Calculated properties

α-cristobalite SiO₂(101) surface with 4.9 single silanol groups per nm², surface O atom (bonded to H, and to C of the adsorbate; accepting an H bond from O, donating an H bond to O; 1.0 Å above the adsorbate-free surface's top heavy atom) beside reacted C2H2 (turned into C2H3O (with OH from the slab, on Si)), coverage 0.61 per nm²
functional: r2SCAN ΔSCF on r2SCAN+rVV10 geometries
remark: its lab check passed, but had no case like this; other products may be lower
core-level O 1s binding energy (from the vacuum level of the adsorbate-free surface, calibrated to one measured line): 538.98 eV
core-level O 1s binding-energy shift (relative to the substrate's own line): 1.01 eV
initial-state part of the O 1s shift (relative to the substrate's own line): 0.84 eV
final-state (screening) part of the O 1s shift (relative to the substrate's own line): 0.17 eV